Calculated properties

crystal & symmetry & system & method & remark & substitution energy E$_{sub}$ [eV] \\
\hline
ordered GeS$_{0.125}$Se$_{0.625}$Te$_{0.25}$ & #6 & Sb substitutional on Ge (SbGe) (site 6 of 8), site fraction 1/16 & DFT-LDA & doubtful: it includes the strain energy of another functional's geometry & 0.42 \\
MgLa$_2$Cu$_4$Si$_3$ & #21 & Zn substitutional on Si (ZnSi) (5-fold site), site fraction 1/9 & PET-OMAD-S (machine-learned potential) & - & 1.12 \\
SrLuCuSe$_3$ & #63 & S substitutional on Se (SSe) (5-fold site), site fraction 1/18 & r²SCAN+D3(BJ)-ATM & - & -0.38 \\
SrPb$_2$Ti$_3$O$_9$ & #6 & Sn substitutional on Ti (SnTi) (site 2 of 3), site fraction 1/6 & r²SCAN+SOC & - & 5.04 \\
hexagonal WSi$_2$ & - & Sr substitutional on W (SrW), site fraction 1/9 & HSE06 hybrid DFT & doubtful: it includes the strain energy of another functional's geometry & 5.30 \\
beta-Y$_2$Si$_2$O$_7$ & #12 & Ca substitutional on Y (CaY), site fraction 1/6 & r²SCAN+D3(BJ)-ATM & - & 4.38 \\
NiAs-type TiS & - & Li substitutional on Ti (LiTi), site fraction 1/18 & DFT (PBEsol) & - & 0.83 \\
La2Ir4AsP3 & P-4m2 & Ga substituting for As, 1 in 4 & r2SCAN meta-GGA & - & 0.14 \\
TiFeCo4 & F-43m & Ni substituting for Co, 1 in 16 & r2SCAN meta-GGA & doubtful & 0.04 \\
Ta$_3$CrC$_4$ & #123 & vanadium substitutional on Cr, site fraction 1/4 & DFT (PBEsol) & - & -1.32 \\
CaSc$_2$MoO$_6$ & #146 & H substitutional on O (HO) (4-fold site), site fraction 1/24 & DFT (PBEsol) & - & 4.26 \\
bixbyite In$_2$O$_3$ & - & Ag substitutional on In (AgIn) (site 1 of 2), site fraction 1/16 & r²SCAN+D3(BJ)-ATM & - & 5.23 \\
GaAl$_2$BAs$_4$ & #160 & Si substitutional on Ga (SiGa), site fraction 1/4 & PET-OMat-S (machine-learned potential) & - & 0.91 \\
HfS3 & P21/m & Bi substituting for S (site 3 of 3), 1 in 24 & HSE06+D3(BJ) & - & 4.65 \\
HgTe & F-43m & Sn substituting for Hg, 1 in 16 & WC & doubtful: it includes the strain energy of another functional's geometry & 0.59 \\
Ba2Pd4CuSn3 & P-4m2 & Cs substituting for Ba, 1 in 8 & rev-vdW-DF2 & doubtful: it includes the strain energy of another functional's geometry & 2.19 \\
Ca3Sn2O7 & Cmc21 & S substituting for O (next to 2 Ca and 2 Sn), 1 in 14 & DFT (PBEsol) & - & 3.18 \\
half-Heusler TiPtGe & - & Fe substitutional on Ti (FeTi), site fraction 1/8 & HSE06 hybrid DFT & doubtful: it includes the strain energy of another functional's geometry & 2.61 \\
CoNi3Ge2Si2 & Amm2 & Ir substituting for Co, 1 in 4 & r2SCAN meta-GGA & - & -0.35 \\
In$_6$AlP$_3$As$_4$ & #8 & Si substitutional on As (SiAs) (site 4 of 4), site fraction 1/12 & DFT (PBEsol) & - & 0.91 \\
TaTe2 & - & Bi substituting for Ta in a sheet, 1 in 12 & HSE06 hybrid DFT & - & 1.40 \\
Na$_2$LiScCl$_6$ & #146 & Cd substitutional on Na (CdNa) (site 2 of 2), site fraction 1/6 & SevenNet-l3i5 (machine-learned potential) & - & 2.44 \\
ordered NbAs$_{0.25}$P$_{0.75}$ & #8 & Sb substitutional on As (SbAs) (site 1 of 2), site fraction 1/4 & HSE06 hybrid DFT & doubtful: it includes the strain energy of another functional's geometry & 1.80 \\
ordered In$_{0.125}$Ga$_{0.875}$P & #38 & Se substitutional on P (SeP) (site 3 of 4), site fraction 1/16 & DFT-LDA & doubtful: it includes the strain energy of another functional's geometry & 0.65 \\
GaBNP & #26 & Ge substitutional on B (GeB), site fraction 1/8 & r²SCAN+D3(BJ) & - & 2.09 \\
Mg$_2$FeCo$_3$ & #166 & Ni substitutional on Co (NiCo), site fraction 1/12 & MACE-MPA-0 (machine-learned potential) & - & -0.19 \\
Nb3Te4 & P63/m & I substituting for Te (6-fold site), 1 in 16 & BEEF-vdW & doubtful: it includes the strain energy of another functional's geometry & 0.58 \\
MAX-phase Ti$_2$AlN & - & Co substitutional on Al (CoAl), site fraction 1/8 & r2SCAN meta-GGA & - & 1.60 \\
Th$_5$Pb$_3$ & #193 & Ge substitutional on Pb (GePb), site fraction 1/12 & DFT (PBEsol) & - & -0.66 \\
Mg3Au2Zn4 & C2/m & Li substituting for Zn (next to 2 Au, 6 Mg and 2 Zn), 1 in 16 & r2SCAN meta-GGA & - & -0.18 \\
In2AlAs2Sb & I-4m2 & Se substituting for As, 1 in 10 & r2SCAN meta-GGA & doubtful & 0.08 \\
ZrSnS$_2$Se$_2$ & #156 & As substitutional on S (AsS) (next to 3 Zr), site fraction 1/8 & rev-vdW-DF2 & - & 2.47 \\